NiGaSnSiO6 (R3); LDA (remark: doubtful: it includes the strain energy of another functional's geometry); mixing energy relative to NiGaSi2O6 and NiGaSn2O6 in the R3 structure: 60.15 meV/atom
Ni2CuAl3 (P4/mmm), Mn-on-Cu substitution, 1/4 substitution; PBEsol+SOC; mean density of states in a window of roughly ±0.4 eV centred on E_F: 0.417 states/eV per atom; largest on-site spin moment: 1.775 Bohr magnetons; maximum absolute m_orb over all atomic sites: 0.015 Bohr magnetons
PdNi4 (C2/m); PBEsol; minimum atomic pair distance r_min: 2.422 Å
CsGeSbBr6 (P312); HSE06; computed bandgap: 3.45 eV
WRh5(10-10) surface (P-62m), 8.1 Å slab; HSE06; workfunction: 4.24 eV
Ba3Pd3Cu (C2/m); PBEsol; mean density of states in a window of roughly ±0.4 eV centred on E_F: 0.400 states/eV per atom; G_Hill: 14.89 GPa; Hill-averaged Young's modulus: 39.33 GPa; Poisson's ratio (Hill): 0.321; isotropic aggregate V_P: 2.821 km s⁻¹; speed of sound (shear waves, polycrystal): 1.449 km s⁻¹
MgCu2SiS3Se (Cm), As-on-S substitution (site 2 of 2), 1/12 substitution; LDA (remark: doubtful: it includes the strain energy of another functional's geometry); energy of substitution: 2.23 eV
RhZn2Ga (P4/mmm), neutral Ga vacancy, relative to the pure elements, supercell of 32 atoms; HSE06 (remark: doubtful: it includes the strain energy of another functional's geometry); E_form: 0.88 eV
NaTaN2 (I-42d), (110) surface, 15.0 Å film; r2SCAN+D3(BJ)-ATM; surface energy: 2.15 J/m2
Mn2Co4Ga2C, slab cut parallel to the (101) plane, ca. 8 Å thick, in the ordered crystal's own setting; r2SCAN (remark: doubtful); workfunction: 4.34 eV
Ba4SiGe3N8 (P-4); r2SCAN; direction-averaged hole mass m_h (harmonic mean): 1.432 mₑ; 50th-percentile optical transition energy: 7.016 eV; mixing energy relative to BaSiN2 and BaGeN2 in the I-42d structure: 10.64 meV/atom
galena (lead monosulfide), neutral interstitial Pb, 32-atom simulation cell; WC; total spin moment per cell: 0.008 Bohr magnetons; largest on-site spin moment: 0.001 Bohr magnetons